DFT results

With PBE, we obtain for Ni2AuSn (#225) (remark: doubtful: it includes the strain energy of another functional's geometry) a formation energy of -0.10 eV per atom.

Calculations on AuAlTe2 (#160) with SevenNet-0 (machine-learned potential) yield a formation energy of -0.30 eV per atom.

Calculations on Bi3AsAl4O12 (R3m) with MACE-MPA-0 (machine-learned potential) yield a formation energy of -2.20 eV per atom.

With PBE, we obtain for ordered MgAg2Si0.5Ge0.5Te4 (#5) (remark: doubtful: it includes the strain energy of another functional's geometry) a formation energy of -0.26 eV per atom.